Computed values

Pb2ZrSnO6 [P4/mmm, #123] was studied in GGA-PBE, where its formation energy equals -1.92 eV/atom. Within r²SCAN, Ti4Ta3VC8 [C2/m, #12] (-1.2% strain applied along the [001] axis) (remark: doubtful: the average over energy may be far from the value at the Fermi level itself, and can even change the other way) is found to have a density of states within about 0.4 eV of the Fermi level of 0.326 states/eV per atom. Ga3PAs2 [P63mc, #186] was studied in GGA-PBEsol, where its volume equals 21.8 Å³/atom. Within HSE06@PBE, BaSrHf2O6 [Fm-3m, #225] (under biaxial strain of +3% in the (001) plane) is found to have a theoretical band gap of 5.20 eV. Within rev-vdW-DF2, SiC11 [P-6m2, #187] is found to have a volume of 10.0 Å³/atom. Within GGA-PBEsol, ordered InP0.6As0.4 [R3m, #160] (P = 6 GPa) is found to have a change in volume of -7.687 %. Within GGA-PBE, Hf2Ti3O10 [R-3m] is found to have a hole mass (harmonic mean over directions) of 0.701 m_e. CeTi2Ga2Sb [P4mm, #99] (P = 1 GPa) was studied in GGA-PBE, where its net magnetic moment equals 0.15 μB/atom. PdFe5 [P-6m2, #187] (constrained to the PdNi5 lattice) was studied in GGA-PBE, where its net magnetic moment equals 2.21 μB/atom. Cd5SSe3Te [Imm2, #44] was studied in PET-OMat-S (machine-learned potential), where its volume equals 30.3 Å³/atom. Within GGA-PBE, Li9Ge4 [P63/mmc, #194] (+2.4% strain applied along the [0001] axis) is found to have a mean transverse strain of 0.061 %. FeTi2P2Cl2 [Cm] was studied in PET-OMat-S (machine-learned potential), where its formation energy equals -0.90 eV/atom. V4Co3AgO12 [C2/m] was studied in r²SCAN, where its largest spin moment on one atom equals 2.530 μB. Within LDA, TlCu4Se3 [P4/mmm, #123] (-3% strain applied along the [001] axis) is found to have a volume of 18.1 Å³/atom. WTeO6 [R-3, #148] (under biaxial strain of +3% in the (0001) plane) was studied in GGA-PBE, where its energy relative to the unstrained cell equals 6.528 meV/atom and its mean in-plane stress, positive in tension equals 3.106 GPa. Within LDA, LaF3 [P-3m1] (at 12 GPa) (remark: doubtful) is found to have a lowest optical phonon at the zone centre (negative if imaginary) of 55.17 cm⁻¹.